First-principles data

1. WCl5 adsorbed on hydroxylated wurtzite ZnO(10-10), with 3.0 terminal OH, 3.0 bridging OH and 3.0 H2O per nm², coverage 0.75 per nm², intact: r2SCAN+rVV10 (remark: a bond of the surface opens) shortest bond from adsorbate Cl to surface Zn 2.58 Å, shortest bond from adsorbate W to surface O 1.77 Å, shortest hydrogen bond (O-H···Cl, from the surface's H to the acceptor) 2.12 Å, largest change in W-Cl bond length on adsorption 0.360 Å